Computed values

According to DFT-HSE06, a (11-20) slab of PbCs2F6 [No. 164] (12.8 Å thick film) has a surface energy per unit area of 0.22 J/m^2.
According to DFT-HSE06, a (010) slab of VAgK2S4 [No. 70] (12.8 Å thick film) has a surface energy per unit area of 0.20 J/m^2.
At the DFT-HSE06 level, a (100) slab of SnPd5 [No. 12] (8.3 Å thick film) (remark: doubtful: it includes the strain energy of another functional's geometry) shows a surface energy per unit area of 1.44 J/m^2.
At the PET-OMat-S (machine-learned potential) level, a (100) slab of Ni3Al (trinickel aluminide) [No. 59] (6.1 Å thick film) shows a surface energy per unit area of 1.86 J/m^2.
According to DFT-PBEsol, the (010) surface of YSc2Hf3N6 [C2/m] (4.8 Å film) has a surface energy per unit area of 3.32 J/m^2.
According to DFT-r2SCAN, a (11-20) slab of Ni2IrLa [No. 160] (6.3 Å thick film) has a surface energy per unit area of 1.72 J/m^2.
At the DFT-HSE06 level, a (110) slab of Mg3Ba [No. 225] (5.5 Å thick film) (remark: doubtful: it includes the strain energy of another functional's geometry) shows a surface energy per unit area of 0.43 J/m^2.
According to MEAM (force field), a (001) slab of Ni5Co6Fe [No. 71] (10.3 Å thick film) has a surface energy per unit area of 2.00 J/m^2.
According to DFT-HSE06, a (110) slab of CsBr2 [No. 139] (6.9 Å thick film) has a surface energy per unit area of 0.07 J/m^2.
According to DFT-HSE06, a (11-20) slab of SnPdAuAg [No. 156] (4.6 Å thick film) (remark: doubtful: it includes the strain energy of another functional's geometry) has a surface energy per unit area of 0.75 J/m^2.
According to DFT-HSE06, the (010) surface of Ca4AuAgN2 [Amm2] (5.3 Å film) (remark: doubtful: it includes the strain energy of another functional's geometry) has a surface energy per unit area of 1.21 J/m^2.
At the DFT-r2SCAN level, a (001) slab of HfCdF6 [No. 225] (8.4 Å thick film) shows a surface energy per unit area of 0.32 J/m^2.
According to DFT-r2SCAN, the (100) surface of Ag2SiSe3 [Cmc21] (6.0 Å film) has a surface energy per unit area of 0.16 J/m^2.
At the r2SCAN+rVV10 level, a (001) slab of AlCu5Ni6 [No. 71] (10.7 Å thick film) shows a surface energy per unit area of 2.50 J/m^2.
According to BEEF-vdW, a (010) slab of sigma-dinickel diphosphate [No. 14] (14.7 Å thick film) (remark: not the ground state; doubtful: it includes the strain energy of another functional's geometry) has a surface energy per unit area of 0.49 J/m^2.
According to DFT-PBEsol, a (001) slab of MnCa2N3 [No. 2] (17.3 Å thick film) has a surface energy per unit area of 1.05 J/m^2.
According to PET-OMAD-S (machine-learned potential), a (100) slab of Ga2In3PSb4 [No. 44] (6.6 Å thick film) has a surface energy per unit area of 0.47 J/m^2.
According to DFT-PBEsol, a (010) slab of Al6Ni5Ru [No. 65] (12.3 Å thick film) has a surface energy per unit area of 1.86 J/m^2.
At the AM05 level, a (100) slab of AgBaF5 [No. 2] (8.3 Å thick film) (remark: doubtful: it includes the strain energy of another functional's geometry) shows a surface energy per unit area of 0.33 J/m^2.
According to PET-OMat-S (machine-learned potential), a (110) slab of Zn4Ag3Pt [No. 123] (8.2 Å thick film) has a surface energy per unit area of 0.96 J/m^2.
At the DFT-HSE06 level, a (100) slab of Hf3Te [No. 82] (11.1 Å thick film) (remark: doubtful: it includes the strain energy of another functional's geometry) shows a surface energy per unit area of 1.70 J/m^2.
At the PET-OMat-S (machine-learned potential) level, a (11-20) slab of NiSrSi2 [No. 160] (7.8 Å thick film) shows a surface energy per unit area of 0.79 J/m^2.
At the DFT-HSE06 level, the (11-20) surface of SrAuP [P-6m2] (4.3 Å film) (remark: doubtful: it includes the strain energy of another functional's geometry) shows a surface energy per unit area of 0.81 J/m^2.
According to MACE-MPA-0 (machine-learned potential), a (0001) slab of Ru2Mo [No. 194] (6.5 Å thick film) has a surface energy per unit area of 2.05 J/m^2.